Calculations on AgNb6Pt (Pm-3) with r2SCAN meta-GGA yield a density of states N(E) averaged over approximately E_F ± 0.2 eV of 1.143 states/eV per atom.

With WC, we obtain for PtRhVW (Pmmm) a density of states N(E) averaged over approximately E_F ± 0.2 eV of 0.557 states/eV per atom and an average band velocity magnitude at E_F of 5.733 10⁵ m/s.